Calculated properties

We ran r2SCAN + SOC on orthorhombic NiCoSr (Imma, no. 74) and found that its orbital moment of Sr for c-axis magnetisation is -0.001 Bohr magnetons, its orbital magnetic moment of strontium with spins along the a axis is -0.002 Bohr magnetons, its orbital magnetic moment of nickel with spins along the a axis is 0.039 Bohr magnetons and its orbital magnetic moment of cobalt with spins along the a axis is 0.095 Bohr magnetons.
When HfSe3 on PtSe2 is calculated with r2SCAN+rVV10, the interface dipole (ID) is -0.13 eV.